First-principles data

Hf$_2$VIrO$_8$ [Cmm2] was studied in r²SCAN, where its enthalpy of formation equals -2.8 eV/atom.

Within r²SCAN, MgIr$_2$In [P4/mmm] is found to have an enthalpy of formation of -0.3 eV/atom.

Within HSE06, ordered Ga$_{0.75}$Al$_{0.25}$P$_{0.5}$Sb$_{0.5}$ [P3m1] is found to have an enthalpy of formation of -0.3 eV/atom.

Within PET-OMat-S (machine-learned potential), AuInGa2 [P4/mmm] is found to have an enthalpy of formation of -0.1 eV/atom.